Calculated properties

crystal  system  method  remark  energy of mixing from PtS2 and PtSe2 as such sheets [meV/atom]
Pt2Se3S  sheet  GFN1-xTB (tight binding)  doubtful: the cell and its end members may not have kept one structure  -2.010
PtSeS  sheet  LAK  doubtful: the cell and its end members may not have kept one structure  4.572